DFT results

[GGA-PBEsol] TiBiFe₂O₆ (R3): magnetic moment = 0.0 μB/atom
[PBE+D3(BJ)] 2H-TaS₂ (P6₃/mmc): lattice constant a = 3.300 Å, lattice constant c = 11.73 Å, density = 7.353 g/cm³, mean distance to the nearest neighbour = 2.467 Å [experiment: a = 3.314 Å (hexagonal), density 6.86 g/cm³ (hexagonal)]
[PET-OMat-S (machine-learned potential)] Fe₆PtNi (P4/mmm), -1% biaxial strain parallel to (001) (remark: doubtful: it relaxed to a cell whose proportions differ from the given one's by over 8%): volume = 12 Å³/atom
[GGA-PBEsol] Li₂CdTa₂O₇ (I4/mmm): volume = 12 Å³/atom